{"formula": "clean (110) surface of tungsten", "case": "reaction Hf(NMe2)4 → C8H23HfN4* + H* (by C-H scission; Hf(NMe2)4 = tetrakis(dimethylamido)hafnium) at a full inhibitor layer of 1,2-ethanedithiol (bound by ethanedithiol → C2H4* + 2 S* + H2; 2.0 per nm²), A = 1.48 nm², P = 10 Pa", "xc": "transition-state theory on rev-vdW-DF2//r2SCAN+rVV10", "remark": "not checked against measurements; assumes that the H is carried off; the inhibitors move aside, over an unknown barrier; with estimated vibrations", "base-10 logarithm of the per-site net rate in s⁻¹ at 150 °C, assuming no competing reactions": 0.3, "base-10 logarithm of the per-site net rate in s⁻¹ at 250 °C, assuming no competing reactions": -1.0, "base-10 logarithm of the per-site net rate in s⁻¹ at 350 °C, assuming no competing reactions": -1.9}
{"formula": "clean (110) surface of molybdenum", "case": "reaction [C5H4N]* + HfCl4 → Cl* + [C5H4N]HfCl3* at a full inhibitor layer of pyridine (bound by pyridine → C5H4N* + ½ H2; 4.6 per nm²), A = 1.54 nm², P = 10 Pa", "xc": "transition-state theory on optB88-vdW//r2SCAN+rVV10", "remark": "not checked against measurements; the product can fall back, so it assumes a further step that takes 1 s; with estimated vibrations", "base-10 logarithm of the per-site net rate in s⁻¹ at 150 °C, assuming no competing reactions": -12.7, "base-10 logarithm of the per-site net rate in s⁻¹ at 250 °C, assuming no competing reactions": -12.8, "base-10 logarithm of the per-site net rate in s⁻¹ at 350 °C, assuming no competing reactions": -12.8}